Calculated properties

Within SevenNet-0 (machine-learned potential), dihafnium nitride (Hf2N) (space group I41/amd) is found to have a total energy with respect to the P-3m1 structure of 103.2 meV atom⁻¹. Within LDA (VWN), ScAgTe2 (space group R3m) (remark: doubtful: it includes the strain energy of another functional's geometry) is found to have a total energy with respect to the P-3m1 structure of 16.31 meV atom⁻¹.